{"formula": "GePtZr2", "case": "(010) slab, slab thickness of about 8 Å, surface indexed in the ordered cell", "xc": "DFT (PBEsol)", "density of electronic states g(E) within roughly 0.2 eV on either side of the Fermi level [states/eV per atom]": 0.781}
{"formula": "Co2Ge3(010) surface", "sg": "C2/c", "case": "9.9 Å thick", "xc": "BEEF-vdW", "density of electronic states g(E) within roughly 0.2 eV on either side of the Fermi level [states/eV per atom]": 0.471}
{"formula": "GaMg4Sn", "sg": "P4/mmm", "xc": "OFR2", "density of electronic states g(E) within roughly 0.2 eV on either side of the Fermi level [states/eV per atom]": 0.365}
{"formula": "Sc4PtNi2Au", "sg": "R-3m", "case": "(11-20) surface, 9.1 Å film", "xc": "HSE06 hybrid DFT", "density of electronic states g(E) within roughly 0.2 eV on either side of the Fermi level [states/eV per atom]": 0.531}
{"formula": "Cu8Si(100) surface", "sg": "I4/mmm", "case": "11.3 Å thick", "xc": "HSE06 hybrid DFT", "density of electronic states g(E) within roughly 0.2 eV on either side of the Fermi level [states/eV per atom]": 0.251}
{"formula": "Ti3SiC", "case": "(001) film, about 12 Å thick (on the ordered crystal's own axes), with Ta for the outermost Ti", "xc": "r2SCAN meta-GGA", "density of electronic states g(E) within roughly 0.2 eV on either side of the Fermi level [states/eV per atom]": 0.562}
{"formula": "B2V3(101) surface", "sg": "P4/mbm", "case": "6.6 Å thick", "xc": "r2SCAN meta-GGA", "density of electronic states g(E) within roughly 0.2 eV on either side of the Fermi level [states/eV per atom]": 0.551}
{"formula": "CSc2(10-10) surface", "sg": "P-3m1", "case": "5.7 Å thick", "xc": "DFT (PBEsol)", "density of electronic states g(E) within roughly 0.2 eV on either side of the Fermi level [states/eV per atom]": 1.284}
{"formula": "Cu2Sn3", "case": "(0001) film, about 13 Å thick, with In for the outermost Sn", "xc": "PBEsol+SOC", "remark": "doubtful", "density of electronic states g(E) within roughly 0.2 eV on either side of the Fermi level [states/eV per atom]": 0.427}
{"formula": "Cu3NiPt2(001) surface", "sg": "I41/amd", "case": "22.0 Å thick", "xc": "optPBE-vdW", "density of electronic states g(E) within roughly 0.2 eV on either side of the Fermi level [states/eV per atom]": 0.922}
{"formula": "MnPZr(010) surface", "sg": "Pnma", "case": "5.4 Å thick", "xc": "HSE12", "density of electronic states g(E) within roughly 0.2 eV on either side of the Fermi level [states/eV per atom]": 0.310, "spin polarization around the Fermi energy [%]": 41.74, "largest single-site spin moment (m_max) [μB]": 3.936}
{"formula": "Pd2Si2Zr", "sg": "Cmc21", "xc": "DFT (PBEsol)", "density of electronic states g(E) within roughly 0.2 eV on either side of the Fermi level [states/eV per atom]": 0.385, "isotropic shear modulus μ (Hill approximation) [GPa]": 69.67, "VRH-averaged elastic modulus E [GPa]": 184.7, "Poisson's ratio (Voigt–Reuss–Hill average)": 0.325, "polycrystalline longitudinal sound velocity [km/s]": 5.917, "polycrystalline transverse sound velocity [km/s]": 3.010}
{"formula": "F3Ir2O2", "case": "(001) slab, slab thickness of about 11 Å, surface indexed in the ordered cell", "xc": "DFT-LDA", "remark": "doubtful: the cells may be in different spin or electronic states, so their differences needn't come from the stated change", "density of electronic states g(E) within roughly 0.2 eV on either side of the Fermi level [states/eV per atom]": 0.656}
{"formula": "Fe5Ir(101) surface", "sg": "P4/mmm", "case": "10.7 Å thick", "xc": "r²SCAN+rVV10", "density of electronic states g(E) within roughly 0.2 eV on either side of the Fermi level [states/eV per atom]": 0.564, "spin polarization around the Fermi energy [%]": -41.62, "largest single-site spin moment (m_max) [μB]": 3.308}
{"formula": "Co2Sc5(001) surface", "sg": "C2/c", "case": "6.3 Å thick", "xc": "DFT (PBEsol)", "density of electronic states g(E) within roughly 0.2 eV on either side of the Fermi level [states/eV per atom]": 1.121}
{"formula": "SSiY2(110) surface", "sg": "I41/amd", "case": "9.9 Å thick", "xc": "MS-PBEl", "density of electronic states g(E) within roughly 0.2 eV on either side of the Fermi level [states/eV per atom]": 0.425}